W$_{3}$CrMo$_{2}$N$_{6}$ (space group R3) / optB86b-vdW (remark: doubtful: it includes the strain energy of another functional's geometry) / energy of mixing ΔE$_{mix}$ (reference states: WMoN$_{2}$ and WCrN$_{2}$, both in space group R3): 5.930 meV/atom